Calculated properties

Calculations on a (001)-oriented film of indium(II) iodide (ca. 11 Å thick, outermost iodine exchanged for chlorine) with HSE12 yield an E_vac − E_CBM of 3.70 eV.
With HISS, we obtain for the (100) surface of FrNa2SbS4 in I-42m (7.3 Å film) an E_vac − E_CBM of 2.92 eV.
Calculations on a TlAlPo2(101) slab in No. 140 (8.1 Å slab) with HSE yield an E_vac − E_CBM of 3.38 eV.
With GGA-PBEsol, we obtain for the (010) surface of BaVSn2F8 in P-1 (5.5 Å film) an E_vac − E_CBM of 2.57 eV.
Calculations on a 2D slab of MgSb2F8 with r²SCAN+D3(BJ)-ATM yield an E_vac − E_CBM of 1.17 eV.
Calculations on a 2D slab of PtSe2Br2 in No. 12 (1L) with r²SCAN+rVV10 yield an E_vac − E_CBM of 5.30 eV.
Calculations on a (010)-oriented film of Mg5CdS6 (≈11-Å-thick layer, film plane {110} in the underlying cubic frame, outermost S exchanged for Se) with SG4 yield an E_vac − E_CBM of 3.61 eV.
Calculations on a Zn2TaN3(100) slab in No. 36 (9.7 Å slab) with SCAN+rVV10 yield an E_vac − E_CBM of 3.19 eV.
Calculations on a 2D slab of ordered Hf0.6Zr0.4Se2 in No. 12 (2L) with rev-vdW-DF2 yield an E_vac − E_CBM of 5.32 eV.
Calculations on the (110) surface of ZrMoO4 in I41/amd (5.3 Å film) with HSE yield an E_vac − E_CBM of 2.53 eV.
With r²SCAN, we obtain for a Hf2TiSiC4(11-20) slab in No. 156 (5.1 Å slab) an E_vac − E_CBM of 2.62 eV.
With BEEF-vdW, we obtain for a 2D slab of Cu2ZrS3 in No. 11 (1L) an E_vac − E_CBM of 4.86 eV.
Calculations on a La2WN4(010) slab in No. 70 (10.6 Å slab) with HISS yield an E_vac − E_CBM of 2.52 eV.
Calculations on substitutional I on the Br site (I_{Br}) in a sheet of At2Br (1-in-12 replacement) with MS1 (remark: doubtful) yield an E_vac − E_CBM of 4.73 eV.
Calculations on an In2SnBr2I2(010) slab in No. 12 (10.8 Å slab) with r²SCAN yield an E_vac − E_CBM of 4.02 eV.
Calculations on the (010) surface of SrSbO2Cl in P21/m (6.2 Å film) with HSEsol yield an E_vac − E_CBM of 1.54 eV.
Calculations on a KTlO2(11-20) slab in No. 166 (5.2 Å slab) with LAK yield an E_vac − E_CBM of 2.88 eV.
With HSE03, we obtain for a Li2BaAs2(100) slab in No. 139 (6.7 Å slab) an E_vac − E_CBM of 2.35 eV.
Calculations on a (110)-oriented film of CaYIr (~7 Å thick) with N12-SX yield an E_vac − E_CBM of 2.75 eV.
Calculations on the (100) surface of B5As3Sb2 in C2 (11.7 Å film) with DFT-LDA yield an E_vac − E_CBM of 5.15 eV.
With HSE, we obtain for a strontium zinc tungstate(100) slab in No. 87 (11.1 Å slab) an E_vac − E_CBM of 2.52 eV.
With vdW-DF3-opt2, we obtain for a PbAl2ZrO6(10-10) slab in No. 164 (9.0 Å slab) an E_vac − E_CBM of 3.00 eV.
Calculations on the (010) surface of Rb2Se5 in C2/m (12.7 Å film) with WC yield an E_vac − E_CBM of 3.74 eV.
With HSE03, we obtain for a 2D slab of ordered WS1.5Se0.5 in No. 7 (2L) (remark: doubtful) an E_vac − E_CBM of 3.41 eV.